Simulation summary

- isolated neutral H–Bi atom pair, lowest-energy state found, separate α and β spatial orbitals: scalar-relativistic r²SCAN net number of unpaired electrons at 0.7 Å 2, net number of unpaired electrons at 0.8 Å 2, net number of unpaired electrons at 0.9 Å 2, net number of unpaired electrons at 1 Å 2, net number of unpaired electrons at 1.1 Å 2, net number of unpaired electrons at 1.2 Å 2
- AlH2Br on W(110): rev-vdW-DF2 (remark: this method missed its lab check on binding energies; some starts fell apart, so it may be short-lived) harmonic ΔG_ads at 200 °C, 10 Pa -2.12 eV, harmonic ΔG_ads at 300 °C, 10 Pa -1.87 eV, harmonic ΔG_ads at 400 °C, 10 Pa -1.61 eV
- o-hafnium dioxide (Pca2_1, orthorhombic), nitrogen–vacancy complex (N_O–V_O), global-minimum configuration found for each charge state: DD-r²SCAN (remark: the supercell may bias an open shell's anisotropy; not checked against measurements) lowest principal value of the force dipole tensor at defect charge q = 0 (positive when it dilates the crystal) -3.0 eV, P2 (q = 0), elastic dipole tensor eigenvalue with P1 ≤ P2 ≤ P3 (positive for expansion) 1.0 eV, highest principal component of the elastic dipole tensor, P_max (charge state 0, positive for expansion of the host) 5.0 eV
- unsupported 4-cation-layer (011) slab cleaved from ferroelectric o-Hf0.5Zr0.5O2 (Pca21), Ps along c, interleaved Hf and Zr atomic layers, each surface carrying 3 H2O and the positive one donating 1 H⁺ to the negative one, counts per 37 Å² cell: r²SCAN+rVV10 (remark: not checked against measurements) Δd_1,2/d_bulk (cation layers counted from the positive-polarization face) -12.3 %, Δd_2,3/d_bulk (cation layers counted from the positive-polarization face) 6.1 %, Δd_3,4/d_bulk (cation layers counted from the positive-polarization face) -4.5 %
- the reaction Ir(acac)(CO)2(g) + 6 HCOOH(g) → Ir(s) + 13 CO(g) + 13/2 H2(g) + 3 H2O(g), acac: acetylacetonate: optB88-vdW//rev-vdW-DF2 (remark: this method missed its lab check, putting depositions too far uphill) ΔEel for the reaction 13.46 eV, free energy of reaction, ΔGr, at 200 °C and a partial pressure of 1 bar for each gas 0.89 eV, free energy of reaction, ΔGr, at 300 °C and a partial pressure of 1 bar for each gas -1.30 eV, free energy of reaction, ΔGr, at 400 °C and a partial pressure of 1 bar for each gas -3.48 eV
- cubic niobium metal (Nb) (Im-3m, cubic), under (112)[-1-11] shear, all other stress components relaxed: r²SCAN strain normal to the shear plane at 1.4% shear strain -0.8 %
- Zn0.67Mg0.33O in the wurtzite structure with 4.17% of its O atoms removed without charge compensation, fully relaxed, single Zn32Mg16O46 SQS: r²SCAN (remark: the same calculation in r2SCAN+rVV10 missed its lab check) ordinary component of the high-frequency dielectric tensor, E ⊥ c 3.83, ε∞ parallel to c 3.94
- isolated neutral Na–Y atom pair, Na → Y (at rest), vs. E_lab, classical scattering on the repulsive part of V(r), lowest state found: scalar-relativistic r²SCAN (remark: not checked against measurements) nuclear stopping cross-section εn at an incident energy of 126 eV 142 eV Å², nuclear stopping cross-section εn at an incident energy of 378 eV 234 eV Å², nuclear stopping cross-section εn at an incident energy of 1259 eV 387 eV Å², nuclear stopping cross-section εn at an incident energy of 3776 eV 529 eV Å²
- orthorhombic yttrium monosilicide (YSi) (Cmcm, orthorhombic), silicon self-interstitial: PBEsol + defect scattering theory (remark: not checked against measurements) Tr(Δρ0)/(3c) (c → 0) 46.9 μΩ cm per at.%
- hydroxylated α-Al2O3(0001) (15.3 bridging OH/nm²), C atom (in CH3Al; bonded to 3 H and Al) of the adsorbed product of the step O-H* + O-AlMe2* → (O)2AlMe* + CH4 (earlier: AlMe3 monomer binds at O-H and loses Me as CH4), coverage 0.73 × 10¹⁴ cm⁻²: HSE06 ΔSCF on r²SCAN+rVV10 geometries (remark: its lab check passed, but had no case like this; the product may have lower forms) EB(C 1s) (adsorbate-free surface E_vac = 0, calibrated to one experimental line) 288.16 eV
- gaseous Rh(allyl)2, name: bis(allyl)rhodium: ωB97M-V//ωB97X-D3(BJ) Rh-centred 4d character of the orbital holding the additional electron in the structurally relaxed anion 82 %, Rh-centred 5s character of the orbital holding the additional electron in the structurally relaxed anion 8 %, C-centred 2p character of the orbital holding the additional electron in the structurally relaxed anion 8 %, rms radius of the anion orbital holding the extra electron after geometry relaxation 1.3 angstrom
- amorphous Ga-Zn oxide (Ga:Zn = 1:5), O atom (bonded to 1 Ga and 3 Zn; 2.84 Å from the defect) at an O vacancy (charge 0; the missing O was bonded to 1 Ga and 3 Zn; nearest metals Zn at 1.3 Å, Zn at 1.6 Å, Zn at 1.8 Å, Ga at 2.3 Å and Zn at 3.3 Å): r²SCAN (remark: such values missed their lab check; a learned potential made the glass; the sign means little, as η is near 1) C_Q(¹⁷O) -3.36 MHz, ηQ 0.92
- low-density a-InGaZnO4 (ρ = 5.53 g/cm³), O atom (bonded to 2 In, 1 Ga and 1 Zn at 1.91 to 2.42 Å), sample 7, generated by quenching, no defect introduced: r²SCAN (remark: such values missed their lab check; a learned potential made the glass; the sign means little, as η is near 1) C_Q(¹⁷O) -2.72 MHz, ηQ 0.97
- gaseous Te(OH)(OMe)⁺, doublet, cation of: hydroxo(methoxo)tellurium: ωB97X-D3(BJ) min. Te-O distance (centre to ligand) 1.854 angstrom, longest Te–O distance from the central atom to a ligand 1.887 angstrom, O-Te-O bond angle 96 deg
- In2O3 in the amorphous phase, O atom (bonded to 4 In at 2.01 to 2.42 Å), sample 4, generated by quenching, no defect introduced: r²SCAN with semicore states (remark: such values missed their lab check; a learned potential made the glass) C_Q(¹⁷O) 2.32 MHz
- B2 NiAl (Pm-3m), Mo on Ni's site: RPBE (remark: not checked against measurements) relaxation volume 8.0 Å³, strain derivative of the formation energy under tensile biaxial strain in the (001) plane -52 meV/%, strain derivative of the defect formation energy under uniaxial tension along [100] -16 meV/%
- Cu adatom on freestanding pristine 1H-MoS2 monolayer, biaxially stretched by 6%: rev-vdW-DF2 on r²SCAN+rVV10 geometries (remark: not checked against measurements) penetration barrier through the sheet from the landing site 2.16 eV
- dissociation step *Al(C2H5)2F → *Al(C2H5)F + *C2H5 on the (110) facet of IrAl terminated by both Al and Ir: optB88-vdW//rev-vdW-DF2 (remark: this method puts whole depositions too far uphill) ΔE of reaction with adsorbates at infinite separation -0.29 eV
- Si32C16O48H32 model of organosilicate glass (SiCOH) in which one bridge in four is CH2, one CH4 molecule, at rest in the lowest-energy site of one cell, centered 2.69 Å from the nearest atom of the pristine glass, shortest H–H contact 2.36 Å: r²SCAN+rVV10 (remark: the glass is a bond-switching model) highest harmonic eigenfrequency of the guest with the glass immobilised 3140 cm^-1, 2nd highest harmonic normal-mode frequency of the gas species with the glass network fixed 3130 cm^-1, 3rd highest guest harmonic frequency in the frozen-host approximation 3110 cm^-1, 4th highest harmonic frequency of the guest (host atoms fixed) 3000 cm^-1, 5th highest harmonic frequency of the guest (host atoms fixed) 1540 cm^-1, 6th highest harmonic frequency of the guest (host atoms fixed) 1540 cm^-1
- antipolar orthorhombic (Pbca) Hf0.5Zr0.5O2 with La on 6.25% of the cation sites and compensating vacancies on 1.56% of the O sites, clamped to the polar phase's (111) plane at +1% biaxial strain, in its own lowest orientation, one quasi-random Hf15Zr15La2O63 cell: r²SCAN+rVV10 volume per cation 34.30 Å³, mean biaxial stress (tension positive) 3.5 GPa
- gas-phase reaction SiMe3(OtBu) → SiMe3 + OtBu: a collision-limit estimate on PBE0-D3(BJ) (remark: not checked against measurements) maximum possible log10 k∞ at 200 °C, k∞ in s⁻¹ -31.4, maximum possible log10 k∞ at 300 °C, k∞ in s⁻¹ -22.5, maximum possible log10 k∞ at 400 °C, k∞ in s⁻¹ -16.2
- rock salt Al0.67Sc0.33N with Ga on 25% of the cation sites, stress-free, one quasi-random Al20Sc16Ga12N48 cell: DFT-LDA (remark: the same calculation in HSE06 missed its lab check) calculated band gap (counting any defect levels) 1.44 eV
- gaseous IrHF⁻, triplet, anion of: fluorohydridoiridium: ωB97X-D3(BJ) q_Hirshfeld(Ir) -0.38 e, q_Hirshfeld(H) -0.19 e, q_Hirshfeld(F) -0.43 e, Hirshfeld spin population on the Ir atom 1.90, Hirshfeld spin population on the H atom 0.02, Hirshfeld spin population on the F atom 0.08
- isolated neutral Ag–I atom pair, lowest-energy state found, separate α and β spatial orbitals: scalar-relativistic r²SCAN net number of unpaired electrons at 1.6 Å 0.00, net number of unpaired electrons at 1.8 Å 0.00, net number of unpaired electrons at 2 Å 0.00, net number of unpaired electrons at 2.2 Å 0.00, net number of unpaired electrons at 2.4 Å 0.00